Task: estimate the PBEsol result for rhombohedral Ca3Sc4O9 (R3).
Answer: electron effective mass 2.11 m₀

Task: estimate the r²SCAN+rVV10 result for rhombohedral Au5Sn (R32) (ε_biax = +3% in the (0001) plane) (remark: doubtful: the k-mesh, or the interpolation on it, may be too coarse).
Answer: average DOS within approximately ±0.2 eV of the Fermi level 0.322 states/eV per atom

Q: What does HSE06 give for rhombohedral Pd6In (R-3) (with the lattice vectors of Au6In)?
A: The average DOS within approximately ±0.2 eV of the Fermi level is 0.661 states/eV per atom.

Q: What does OFR2 give for hexagonal MgAg5 (P-62m)?
A: The average DOS within approximately ±0.2 eV of the Fermi level is 0.279 states/eV per atom.